crystal; symmetry; theory; tuned share of exact exchange at short range [%]; spread of the Wannier function that it's tuned on [Å²]
Cs2NaTaS4; No. 11; an optimally tuned hybrid (PBE-based); 29.7; 2.44
Na4MoO4(SO4); F222; an optimally tuned hybrid (PBE-based); 37.8; 2.10
RbInP2O7; P21/c; an optimally tuned hybrid (PBE-based); 35.2; 0.79
PbPtF6; No. 166; an optimally tuned hybrid (PBE-based); 38.0; 3.03
rock-salt CdS; No. 225; an optimally tuned hybrid (PBE-based); 24.2; 3.13
K2LiInF6; No. 225; an optimally tuned hybrid (PBE-based); 42.4; 0.66
α-CsPbI3; Pm-3m; an optimally tuned hybrid (PBE-based); 44.7; 2.52
Cs2LiYF6; No. 225; an optimally tuned hybrid (PBE-based); 42.2; 1.55
Mg3WN4; Pmn21; an optimally tuned hybrid (PBE-based); 20.5; 1.63
1:2 ordered perovskite Ba3ZnTa2O9; -; an optimally tuned hybrid (PBE-based); 23.4; 1.54
Cs2NaScI6; No. 225; an optimally tuned hybrid (PBE-based); 47.8; 2.51
chalcopyrite ZnSnP2; I-42d; an optimally tuned hybrid (PBE-based); 21.7; 3.04
RbPF6; No. 194; an optimally tuned hybrid (PBE-based); 52.9; 3.27
KTaF6; No. 225; an optimally tuned hybrid (PBE-based); 46.3; 2.40
LuBi2O4Br; P4/mmm; an optimally tuned hybrid (PBE-based); 37.1; 2.19
Sr2(ClO4)4·5H2O; C2; an optimally tuned hybrid (PBE-based); 37.0; 1.43